First-principles data

When Ag on the Au site (AgAu) in tetragonal AuNb3 (P4/mmm) (1-in-8 replacement) is calculated with DFT-PBEsol, the mean density of states in a window of roughly ±0.4 eV centred on E_F is 0.893 states/eV per atom.

When a neutral vacant Si site (VSi) (5-fold site) in tetragonal FeBaSi3 (I4mm) (cell size N_atoms = 25) is calculated with DFT-PBEsol, the mean density of states in a window of roughly ±0.4 eV centred on E_F is 0.724 states/eV per atom, the spin polarization near E_F is -15.64 %, the net magnetic moment of the simulation cell (spin only) is 2.042 Bohr magnetons and the maximum site-projected spin moment is 1.730 Bohr magnetons.

We ran DFT-r2SCAN on Pb on the In site (PbIn) (site 3 of 4) in monoclinic BiIn4Ag (Pm) (12.5% Pb-doped) and found that its mean density of states in a window of roughly ±0.4 eV centred on E_F is 0.395 states/eV per atom.

We ran DFT (LDA) on trigonal SnHf2Se4Te2 (P3m1) and found that its mean density of states in a window of roughly ±0.4 eV centred on E_F is 0.222 states/eV per atom.

We ran DFT-PBEsol on hexagonal Re2Lu (P63/mmc) and found that its mean density of states in a window of roughly ±0.4 eV centred on E_F is 0.711 states/eV per atom.

We ran v2-sregTM on a neutral B interstitial defect (B_i) in tetragonal PbZr2O2 (I4/mmm) (cell size N_atoms = 25) and found that its mean density of states in a window of roughly ±0.4 eV centred on E_F is 0.318 states/eV per atom.

We ran DFT (LDA) on W on the Ti site (WTi) in monoclinic Ti4Zr (C2/m) (1-in-24 replacement) and found that its mean density of states in a window of roughly ±0.4 eV centred on E_F is 1.608 states/eV per atom.

We ran DFT (LDA) on tetragonal TaKCsBr4I2 (I-4m2) and found that its mean density of states in a window of roughly ±0.4 eV centred on E_F is 0.648 states/eV per atom.

When Li on the Zn site (LiZn) in hexagonal Zn2Au3Sr (P6/mmm) (16.7% Li-doped) is calculated with r2SCAN+SOC, the mean density of states in a window of roughly ±0.4 eV centred on E_F is 0.385 states/eV per atom.

We ran DFT-PBEsol on Pb substituting for In in NbMn4In (F-43m) (1 in 4) and found that its mean density of states in a window of roughly ±0.4 eV centred on E_F is 1.162 states/eV per atom, its spin polarization near E_F is 33.10 %, its net magnetic moment of the simulation cell (spin only) is 12.82 Bohr magnetons and its maximum site-projected spin moment is 0.934 Bohr magnetons.

When AuIn2 (Fm-3m) is calculated with LAK, the mean density of states in a window of roughly ±0.4 eV centred on E_F is 0.351 states/eV per atom.

We ran DFT-PBEsol on In on the Ag site (InAg) (next to 1 Ag and 11 Pt) in orthorhombic Ag3Pt13 (Amm2) (1-in-6 replacement) and found that its mean density of states in a window of roughly ±0.4 eV centred on E_F is 1.150 states/eV per atom.

When tetragonal Ga3ZnPt4La2 (P-4m2) is calculated with WC, the mean density of states in a window of roughly ±0.4 eV centred on E_F is 0.658 states/eV per atom.

We ran DFT-PBEsol on hexagonal GaZnHf4N2 (P-6m2) and found that its mean density of states in a window of roughly ±0.4 eV centred on E_F is 0.317 states/eV per atom.

When rhombohedral CrMo3Hf2 (R-3m) is calculated with vdW-DF2, the mean density of states in a window of roughly ±0.4 eV centred on E_F is 0.679 states/eV per atom.

When trigonal InAuSb (P3m1) is calculated with optB86b-vdW, the mean density of states in a window of roughly ±0.4 eV centred on E_F is 0.508 states/eV per atom.